Hydrogen in an interstitial position neighboring a substitutional boron impurity at the carbon site in 4H-SiC (on the quasi-cubic site of C, net spin 1 μB at charge -1 and 0 μB at charge -2) was studied in DD-r2SCAN (remark: one charge is never the lowest (negative U); the pair isn't bound at some charges), where its configuration coordinate displacement ΔQ for the -1/-2 transition equals 1.66 amu^½ Å and its maximum atomic displacement between charge states -1 and -2 equals 0.86 angstrom.